Formula	Symmetry	Theory	Band center ε_5p − E$_F$ of occupied Te states [eV]
Ag$_4$SiTe$_5$	I4	r²SCAN+rVV10	-3.05